First-principles data

DFT-PBEsol run on Al2GeSiY (space group P-3m1), superlattice period 2 + 2 finished: density of states within about 0.4 eV of the Fermi level = 0.292 states/eV per atom
PBE+D3(BJ) run on NbS2Se2W (space group P-6m2), superlattice period 4 + 4 finished: density of states within about 0.4 eV of the Fermi level = 0.389 states/eV per atom
DFT (LDA) run on Co2GeHf (space group P4/mmm) finished: density of states within about 0.4 eV of the Fermi level = 0.779 states/eV per atom
AM05 run on ordered Mo0.5W0.5N (space group P-3m1), superlattice period 1 + 1 finished: density of states within about 0.4 eV of the Fermi level = 0.460 states/eV per atom